Computed values

monoclinic HfO2 [P2_1/c], Be_Hf defect, M_tot = 1 μ_B at q = -1, M_tot = 0 μ_B at q = -2; DD-r2SCAN (remark: it has rearranged away from the named sites; one charge is never the lowest (negative U); such barriers missed their lab check, and real ones can be far lower); classical barrier for electron capture at charge state -1 (configuration-coordinate diagram) 1.98 eV